| compound | space group | theory | result |
|---|---|---|---|
| Sr2Mg3Al | R-3m | DFT (r2SCAN) | average Bader volume per Sr atom 23.3 Å3; average Bader volume per Mg atom 25.8 Å3; average Bader volume per Al atom 50.3 Å3 |
| CeMn(PO4)2 | P-3m1 | r2SCAN+U | average Bader volume per Ce atom 15.9 Å3; average Bader volume per Mn atom 10.4 Å3; average Bader volume per P atom 2.7 Å3; average Bader volume per O atom 14.9 Å3 |
| KCuCoCl5 | C2/c | r2SCAN+U+rVV10 | average Bader volume per K atom 20.8 Å3; average Bader volume per Cu atom 11.1 Å3; average Bader volume per Co atom 12.7 Å3; average Bader volume per Cl atom 29.6 Å3 |
| Ba3InSn2O9 | P-3m1 | DFT (r2SCAN) | average Bader volume per Ba atom 22.3 Å3; average Bader volume per In atom 10.8 Å3; average Bader volume per Sn atom 9.5 Å3; average Bader volume per O atom 13.5 Å3 |
| Ca3PtZn | P2_1/c | DFT (r2SCAN) | average Bader volume per Ca atom 16.9 Å3; average Bader volume per Pt atom 43.5 Å3; average Bader volume per Zn atom 39.4 Å3 |
| TiNiIrPt | Pmmm | DFT (r2SCAN) | average Bader volume per Ti atom 8.5 Å3; average Bader volume per Ni atom 10.9 Å3; average Bader volume per Ir atom 17.6 Å3; average Bader volume per Pt atom 17.6 Å3 |
| C8H8O6Zn | C2/c | r2SCAN+rVV10 | average Bader volume per Zn atom 10.4 Å3; average Bader volume per H atom 3.7 Å3; average Bader volume per C atom 9.6 Å3; average Bader volume per O atom 15.7 Å3 |
| YIrAl | Pbcm | DFT (r2SCAN) | average Bader volume per Y atom 15.6 Å3; average Bader volume per Ir atom 34.0 Å3; average Bader volume per Al atom 9.1 Å3 |